Simulation summary

We ran MACE-MPA-0+D3(BJ) (machine-learned potential) on Rb2S6Tb3Tl (C2/m) and found that its Debye temperature Θ_D from the average sound velocity is 245.0 K. We ran PET-MAD-S 1.6 (machine-learned potential) on Hf3NSi (Cmcm) and found that its lowest q = 0 optical phonon frequency ν_opt (minus sign if imaginary) is 94.70 cm-1. We ran rVV10 on WOBr2I2 (C2/m) and found that its bulk modulus is 31 GPa. We ran r2SCAN on the (11-20) surface of RhPt2Zn (R-3m) (9.6 Å film) and found that its workfunction is 4.74 eV. When Ni7Al (I4/mmm) is calculated with EAM (force field), the atomic volume is 11.0 Å3/atom. When a (110) slab of BrF3PdRb2 (Amm2) (film thickness 5.4 Å) is calculated with HISS (remark: doubtful: the cells may differ in a second way, such as a distortion that only some of them made, so their differences needn't come from the stated change), the theoretical bandgap is 4.16 eV. We ran r2SCANh on a copper-on-gold substitution in AlAu2Zr3 (Fd-3m) (1/8 substitution) and found that its theoretical highest occupied to lowest unoccupied eigenvalue gap is 0.030 eV. We ran PBEsol on a (110) slab of RuTa5 (C2/m) (film thickness 9.2 Å) and found that its average DOS within approximately ±0.2 eV of the Fermi level is 0.833 states/eV per atom. When the (010) surface of MgInBr3 (Pnma) (5.9 Å film) is calculated with AM05 (remark: doubtful: it includes the strain energy of another functional's geometry), the specific surface energy is 0.19 J/m^2. When BaBiHMg (P3m1) is calculated with HISS, the theoretical lowest direct band-gap energy E_dir is 2.547 eV and the directionally averaged hole effective mass (harmonic mean) is 0.348 mₑ. We ran MACE-MPA-0 (machine-learned potential) on a zinc-on-silver substitution in AgAu5 (P-6m2) (1/4 substitution) and found that its energy of substitution is -0.21 eV. We ran PBEsol on a (010) slab of cesium tribromide (Pnma) (film thickness 13.1 Å) and found that its ionization potential is 6.03 eV. We ran rSCAN on NbMo2 (Fd-3m) and found that its theoretical bandgap is 0.00 eV. We ran PBEsol on a (110) slab of Co4FeIr (Pmmm) (film thickness 4.1 Å) (remark: not the ground state) and found that its total magnetic moment per atom is 1.54 μB/atom. When O substituting for N (site 2 of 3) in Nb2MoN3 (P-6m2) (1 in 24) is calculated with HSE06 (remark: doubtful: the cell isn't fully relaxed), the average DOS within approximately ±0.4 eV of the Fermi level is 0.349 states/eV per atom. We ran r2SCAN on a (110) film of AuAg6Zn2 (about 11 Å thick (on the ordered crystal's own axes), with In for the outermost Ag) (remark: doubtful: the cells may differ in a second way, such as a distortion that only some of them made, so their differences needn't come from the stated change) and found that its workfunction is 4.28 eV.